Computed values

crystal, symmetry, method, ΔH_mix relative to RbAuS2 (P4/mbm) and RbAuSe2 (P4/mbm) [meV atom⁻¹]
orthorhombic Rb2Au2SeS3, "Amm2, #38", LDA, 2.930